rev-vdW-DF2 run on Q³ α-cristobalite SiO2(101) surface (4.9 SiOH nm⁻²), band of the antisymmetric C-H stretch of CH2 bonded to C and O (the lower in wavenumber of 2 such; one mode per cell) at the reacting site after the step O-HfCl3* + glycol → O-HfCl2(OCH2CH2OH)* + HCl (earlier: HfCl4 binds at O-H and loses Cl as HCl), slab model with a cell area of 1.6 nm² (remark: such values missed their lab check in r2SCAN+rVV10; the product may have lower forms) finished: ω_harm = 2968 cm^-1